Calculated properties

r2SCAN+rVV10 gives SrPdAs2 (Cmcm) a field gradient Vzz at As of 19.45 10²¹ V/m², an asymmetry η of the gradient at As of 0.33, a quadrupole resonance frequency of ⁷⁵As of 74.4 MHz and a quadrupole coupling of ⁷⁵As of 146.2 MHz.
DFT (r2SCAN) predicts that cesium metaarsenite (Pbcm) (element: As) has a field gradient Vzz at As of -32.08 10²¹ V/m², an asymmetry η of the gradient at As of 0.24, a quadrupole coupling of ⁷⁵As of 241.2 MHz and a quadrupole resonance frequency of ⁷⁵As of 121.7 MHz.